{"compound": "FeB4 (10-10)", "space_group": "P6_3/mmc", "system": "t_film = 4.9 Å", "method": "hybrid DFT (HSE06)", "work function Φ [eV]": 4.4}
{"compound": "Ti5Se4", "space_group": "I4/m", "system": "Hf substitutional on Ti (7-fold site), 1 in every 15 substituted", "method": "DFT (PBEsol)", "energy of substitution [eV]": 0.3}
{"compound": "Pb4SnTe5", "space_group": "Immm", "method": "hybrid DFT (HSE06)", "calculated band gap [eV]": 0.9, "expt.": "Pb0.8Sn0.2Te (alloy, Fm-3m): band gap 0.21 eV (300 K, p-type, electrolyte contact, near-surface region, capacitance-voltage extrapolation)"}
{"compound": "Li3ZnSc8Ni4", "space_group": "I4/mmm", "method": "PET-OMat-S (machine-learned potential)", "formation energy from the elements [eV per atom]": -0.3}
{"compound": "ordered Sr0.2Ca0.8O (010)", "space_group": "C2/m", "system": "t_film = 5.1 Å", "method": "DFT (r2SCAN)", "calculated band gap [eV]": 1.8}
{"compound": "TaPt2Se3Te3 (010)", "space_group": "Cm", "system": "t_film = 7.7 Å", "method": "SOGGA", "remark": "doubtful: it includes the strain energy of another functional's geometry", "surface energy [J m-2]": 0.6}
{"compound": "Ca3InO (11-20)", "space_group": "P6_3/mmc", "system": "t_film = 6.8 Å", "method": "MACE-MPA-0 (machine-learned potential)", "surface energy [J m-2]": 0.7}
{"compound": "Mg3BN3", "space_group": "P6_3/m", "system": "neutral B self-interstitial, supercell size: 28 atoms", "method": "PBEsol+SOC", "cell spin magnetic moment [μ_B]": 1, "maximum local spin moment [μ_B]": 0.246, "maximum absolute local orbital moment [μ_B]": 0.000}